Simulation summary

When a surface Al atom (bonded to 4 N, and to Mg of the adsorbate; 0.9 Å below the adsorbate-free surface's top heavy atom) beside intact adsorbed MgCp2 on pristine AlN (10-10) facet (coverage 1.08 per nm²) is calculated with r²SCAN ΔSCF on r²SCAN+rVV10 geometries (remark: its lab check passed, but had no case like this; partly dissociated, with a bond stretched by over 18%), the XPS chemical shift of Al 2p3/2 from the substrate component is -0.09 eV, the initial-state part of BE(Al 2p3/2) − BE(substrate Al 2p3/2) is -0.12 eV and the core-hole screening contribution to the Al 2p3/2 BE shift relative to the substrate signal is 0.03 eV.
We ran HSE06 ΔSCF on r²SCAN+rVV10 geometries on a C atom (bonded to 3 H and C; one of 3 alike) of gaseous triethylamine (NEt3) (isolated molecule) and found that its C 1s ionization potential (IP, relative to vacuum, aligned to one experimental line) is 290.37 eV and its shift in C 1s core ionisation energy relative to carbon attached to 4 H in CH<sub>4</sub> gas is -0.47 eV.
When gaseous BiH2Me is calculated with PBE0-D3(BJ), the d(Bi-H), centre to ligand is 1.789 angstrom, the d(Bi-C), centre to ligand is 2.255 angstrom, the central Bi atomic charge from intrinsic atomic orbitals is 0.43 e and the net Bader charge on the Bi center is 0.87 e.
When one NO molecule in organosilicate glass (SiCOH) with two methyl groups to three Si (modelled as Si27C18O45H54) is calculated with r²SCAN on r²SCAN+rVV10 geometries (remark: not checked against measurements; the glass is a bond-switching model; the search can miss sites where the gas takes an electron or reacts; in some cells one of the path's saddles is unconfirmed, so the barrier may be too low, or the top is approximate, as no saddle converged, or what the saddle joins is unconfirmed, or a structure isn't fully relaxed), the median percolation barrier for diffusion through 5 glass cells, each measured from its deepest site is 0.34 eV.